Simulation summary

1. Ti2Pt2Ni2InAl [P-4m2], -1% uniaxial deformation along [001]: PBEsol V/N 14.4 Å³/atom
2. HfZrRu2Sb2 [P-4m2], -1.2% uniaxial deformation along [110]: MACE-MPA-0 (machine-learned potential) V/N 21.0 Å³/atom
3. TiCrMo [Imma]: r2SCAN V/N 15.0 Å³/atom
4. CoPtSi4 [P4/mmm]: BEEF-vdW V/N 14.5 Å³/atom
5. BaBi2O6 [P-31m]: r2SCAN V/N 17.5 Å³/atom
6. Al2SnSe [I-42d], +2% biaxial strain parallel to (110): r2SCAN V/N 27.7 Å³/atom
7. Ce4Mn4SiGe3 [I4mm]: HSE06 V/N 18.8 Å³/atom
8. YScPdCu [Amm2]: r2SCAN V/N 20.1 Å³/atom